Simulation summary

With r2SCAN molecular dynamics, we obtain for one impact of a neutral 25 eV Ar atom on amorphous Al$_2$O$_3$ bearing F, in a rearranged configuration (incidence angle 0° from the normal, aiming point displaced 0.1 Å from the centre of the widest gap between the outermost atoms, closest approach of the incident line 0.39 Å to Al 1.4 Å down and 1.55 Å to O 0.9 Å down from the top, substrate temperature 0 K) (remark: one trajectory, not a mean; a learned potential made the glass) a kinetic energy of the atoms that stay (at the run's end, after 260 fs) of 7.53 eV, a gain in potential energy (at the run's end, after 260 fs) of 7.76 eV and an energy carried off by the damping that stands for the surrounding solid (at the run's end, after 260 fs) of 7.87 eV.